Crystal, System, Theory, Remark, Binding energy E_b of the hafnium 4f7/2 level with respect to the vacuum level of the surface without adsorbates (calibrated to one measured line) [eV]
bare monoclinic HfO2(001), "surface Hf atom (bonded to 5 O, and to Cl of the adsorbate; 0.9 Å below the adsorbate-free surface's top heavy atom; one of 2 alike) beside intact adsorbed SiCl4, coverage 0.95 per nm²", HSE06 ΔSCF on r2SCAN+rVV10 geometries, "its lab check passed, but had no case like this; the surface is metastable, as it has a lower form; its calibration, in a metal, may not carry over; at best metastable, as a reacted form is lower; less sure for a transition metal in a compound", 22.26